According to hybrid DFT (HSE06), the complex formed by a fluorine interstitial and a hydrogen interstitial in baddeleyite (zirconia) (charge +1, spin 1/2, about C1 symmetry, nucleus: Zr with 7 O at 2.07 to 2.24 Å, 2.19 Å from the atom with the most spin) (remark: the isotropic part lacks core polarization) has a ⁹¹Zr anisotropic hyperfine coupling constant b (A∥ = a + 2b) of 0.63 MHz.